Simulation summary

Within rev-vdW-DF2, cyclo[C(CH3)(SiH2)CHCHCHCH] in the adsorbed state on the (210) facet of HfSi terminated by silicon (Miller indices for b < c < a) is found to have an adsorbate C–Si bond length of 1.96 Å and a length of the longest Si-H bond within the adsorbed species of 1.62 Å.